Calculated properties

[DFT-PBEsol] intermetallic Mg5Y6Bi (Immm), neutral Bi_{Mg} center (site 1 of 3), periodic cell with 24 atoms: DOS near EF (about ±0.4 eV) = 0.765 states/eV per atom
[DFT-PBEsol] calcium iridium germanide (Ca3Ir4Ge4) (I-43m), neutral V_{Ca} center, periodic cell with 33 atoms: DOS near EF (about ±0.4 eV) = 0.444 states/eV per atom
[DFT-PBEsol] intermetallic Co5Ga6 (Immm): enthalpy of formation = -0.33 eV/atom
[PET-OMAD-S (machine-learned potential)] HfZrSn2S8 (C2/m), neutral S vacancy (next to 1 Hf, 1 Sn and 1 Zr), 24-atom cell, from the pure elements: formation enthalpy = 1.74 eV
[r2SCAN+D3(BJ)] Ti2SbTe2 (R-3m), 2D sheet, thickness of 2 layers: mean nearest-neighbour (NN) spacing = 2.765 Å, thickness between the outermost atoms = 16.44 Å, mean interlayer distance = 9.807 Å
[MS-PBEl] titanium rhodium aluminum carbide (Ti15RhAl8C8) (P3m1): DOS near EF (about ±0.4 eV) = 0.449 states/eV per atom
[DFT-PBEsol] lead cadmium tin telluride (Pb2CdSnTe4) (P4mm), (110) surface, 15.8 Å thick: work function Φ = 4.35 eV
[DFT-PBEsol] intermetallic LaY2Ni4Zn2 (C2/m): cell parameter a = 9.642 Å, unit cell dimension b = 4.112 Å, c lattice constant = 8.066 Å
[DFT-PBEsol] intermetallic Hf4Rh3Zn (I4/mmm), (100) surface, 6.9 Å thick (remark: doubtful: the cells may differ in a second way, such as a distortion that only some of them made, so their differences needn't come from the stated change): specific surface energy = 1.70 J/m²
[DFT-HSE06] lanthanum gold germanide (LaAu2Ge2) (P4/nmm), neutral V_{Ge} center (5-fold site), relative to the pure elements, supercell of 30 atoms (remark: doubtful: it includes the strain energy of another functional's geometry): formation enthalpy = 1.80 eV
[DFT-PBEsol] intermetallic Hf2PdCu2 (P4/mbm): DOS near EF (about ±0.2 eV) = 0.771 states/eV per atom
[DFT-r2SCAN] Ca5MgTe4S2 (C2/m) (remark: doubtful: the cell and its end members may not have kept one structure): mixing enthalpy with respect to C2/m Ca5MgS6 and C2/m Ca5MgTe6 = 52.56 meV per atom
[SevenNet-0 (machine-learned potential)] lanthanum yttrium scandium oxide (La2YScO6) (P21/c), (010) surface, 5.9 Å thick: specific surface energy = 0.92 J/m²
[DFT-r2SCAN] intermetallic ZrAg5 (P4/mmm): DOS near EF (about ±0.2 eV) = 0.476 states/eV per atom
[DFT-PBEsol] yttrium iridium telluride (Y4IrTe3) (Cmmm), neutral Y_{Te} center (site 1 of 2), relative to the pure elements, supercell of 32 atoms: formation enthalpy = 4.86 eV
[EAM (force field)] intermetallic PtAgCu2 (R-3m): elastic stiffness c44 = 34.91 GPa, Poisson's ratio νH in the Hill approximation = 0.361, isotropic aggregate VP = 3.872 km s⁻¹, polycrystalline transverse sound velocity = 1.806 km s⁻¹, Debye temperature ΘD from the average sound velocity = 252.3 K
[MS0] PoBiBr (P3m1), 2D sheet, thickness of 3 layers (remark: doubtful: the k-mesh, or the interpolation on it, may be too coarse): work function Φ = 3.68 eV
[DFT-HSE06] Ca, (0001) slab, ~13 Å thick, outermost Ca replaced by Cd: calculated bandgap energy = 0.00 eV
[HSE06+D3(BJ)] RbTaSBr4 (C2), neutral Br vacancy (3-fold site), 28-atom cell: calculated widest band gap in the vicinity of the Fermi level = 2.088 eV, calculated E_LUMO − E_HOMO = 0.636 eV, total spin magnetic moment of the cell = 1 μ_B, largest atomic spin magnetic moment = 0.416 μ_B
[DFT-r2SCAN] Bi3Te2Se (P-3m1), Sb_{Bi} center (site 2 of 3), 1 in every 18 substituted: calculated E_LUMO − E_HOMO = 0.000 eV
[DFT-PBEsol] Gd2CuO4 (I4/mmm): DOS near EF (about ±0.2 eV) = 0.108 states/eV per atom, spin polarisation in the vicinity of the Fermi level = 9.12 %, largest atomic spin magnetic moment = 6.769 μ_B
[DFT-r2SCAN] TlIn3Cu2Cl4Br4 (Amm2) (remark: doubtful: it includes the strain energy of another functional's geometry): mixing enthalpy with respect to I4/mmm Tl2CuCl2Br2 and I4/mmm In2CuCl2Br2 = -2.413 meV per atom
[mBEEF] intermetallic YIrInGa4 (P4/mmm), neutral V_{Ir} center, periodic cell with 28 atoms: DOS near EF (about ±0.4 eV) = 0.325 states/eV per atom
[DFT-r2SCAN] intermetallic Co2Ni (I41/amd), (001) surface, 20.7 Å thick: magnetization M = 1.44 Bohr magnetons per atom